With transition-state theory on rev-vdW-DF2//r2SCAN+rVV10, we obtain for tricarbonyl(trimethylenemethane)ruthenium adsorbed on a full inhibitor layer of ethanol (bound by EtOH → C2H5O* + ½ H2; 4.7 per nm²) on pristine Cu(111) (1.48 nm² cell, gas at 10 Pa) (remark: not checked against measurements; with estimated vibrations) a base-10 logarithm of the equilibrium fractional coverage of the intact adsorbate at 250 °C, without reactions of -11.6.
Calculations on an α-PbO2-type TiO2 supercell (8 formula units) containing 1 Ca on the Ti sublattice and 1 oxygen vacancy (lowest arrangement found, stress-free, space group P1) with r2SCAN+rVV10 (remark: not checked against measurements; the α-PbO2-type cell is partly reconstructed; the α-PbO2-type cell's phonons weren't tested) yield a min(a, b, c) of 4.671 Å, an intermediate lattice parameter of 5.029 Å, a largest unit cell length of 5.355 Å, a volume per formula unit of 31.25 Å³ and a maximum atomic displacement from ideal positions of 1.03 Å.
With ωB97M-V/C-PCM//B3LYP-D4, we obtain for aqueous-phase Si–O bond scission via O-attack of NH2OH on the SiO2 model cluster Si(OH)F2-OSiH3 (3 further explicit waters, etchant at 1 mol/L, associative path) (remark: this method missed its lab check) a Gibbs free energy change for forming the third intermediate (adduct) from the isolated reactants at 25 °C of 52.6 kJ/mol, a relative Gibbs energy of TS4 (Si-O bond breaking, 25 °C, separated reactants set to zero) of 51.3 kJ/mol and a G(product complex) − G(separated reactants) at 25 °C of 12.6 kJ/mol.
With r2SCAN+rVV10, we obtain for the reaction SiCl2(g) + H* → SiHCl2* (insertion in a surface bond) at a surface Si atom on H-terminated 4H-SiC(11-20) (1.07 nm² cell) (remark: not checked against measurements) an adsorption energy prior to reaction, negative for binding of -0.59 eV and a product energy referenced to the separated reactants of -1.66 eV.
Calculations on an extra Li atom in hydrogenated amorphous silicon carbonitride (SiCN:H) with 21% H (charge 0, mean over cells' lowest sites) with r²SCAN (remark: not checked against measurements; the glass is a bond-switching model; the guest binds to a flaw of the glass in some cells; the glass settled further in some cells; charge or spin leaves the guest in some cells) yield a solution energy with bulk lithium as the reference state of -1.22 eV and an incorporation energy relative to an isolated Li atom of -2.80 eV.
With rev-vdW-DF2, we obtain for Ni(iPr-dad)2 adsorbed on Si-terminated NiSi2(111) (iPr-dad: 1,4-diisopropyl-1,4-diazabutadiene) (remark: this method missed its lab check on binding energies) an adsorption free energy in the harmonic approximation at 200 °C and 10 Pa of 0.21 eV, an adsorption free energy in the harmonic approximation at 300 °C and 10 Pa of 0.51 eV and an adsorption free energy in the harmonic approximation at 400 °C and 10 Pa of 0.81 eV.
With HSE06 on r2SCAN+rVV10 geometries, we obtain for P21/c HfO2 co-doped with 6.25% La and 6.25% Gd on the cation sublattice, charge-compensated by vacancies on 3.12% of O sites (stress-free, one quasi-random Hf28La2Gd2O62 cell) (remark: not checked against measurements; 4f levels left out) a calculated band gap Eg (counting any defect levels) of 4.96 eV.
With CCSD(T)//ωB97X-D3(BJ), we obtain for the gas-phase dissociative ionization e⁻ + InCl(NH2)2 → InCl(NH2) + NH2⁺ + 2 e⁻ (remark: not checked against measurements) a thermodynamic energy threshold E_thr at 0 K of 14.16 eV.
Calculations on the (111) surface of Ru (Fm-3m) (15.3 Å slab, relaxed in the 1×1 cell, cut between atomic planes 2.19 Å apart) with r²SCAN yield a work function φ of 4.94 eV. In experiments on Ru (P63/mmc), the work function is 4.6 eV (metallic Ru on electrode surface).
Calculations on an interstitial carbon atom in wurtzite cadmium selenide with DD-RSH-CAM yield a dNN(C–Se) at q = +4 of 1.85 Å, a dNN(C–Se) at q = +3 of 1.89 Å, a dNN(C–Se) at q = +1 of 1.74 Å and a dNN(C–Se) at q = 0 of 1.82 Å.
Calculations on the adsorbed product of the step Si-H* + Hf(NMe2)4 → Si-Hf(NMe2)3* + HNMe2 on Si0.5Ge0.5(100)-(2×1), with one H on each dimer atom (coverage 0.82 per nm²) with r2SCAN on r2SCAN+rVV10 geometries (remark: one random arrangement of the alloy; the product may have lower forms) yield a ΔE_vac relative to the adsorbate-free surface of -0.85 eV.
Calculations on the band of the rock of NH2 bonded to Mo (one mode per cell) at the reacting site after the step O-MoCl4* + NH3 → O-MoCl3(NH2)* + HCl (earlier: MoCl5 binds at O-H and loses Cl as HCl) on α-cristobalite SiO2(101) slab bearing 4.9 single silanols (≡Si-OH) per square nanometer of surface (1.6 nm² cell) with r2SCAN+rVV10 (remark: not checked against measurements; the product may have lower forms) yield an IR intensity per cell with the field normal to the surface of 0.8 km/mol.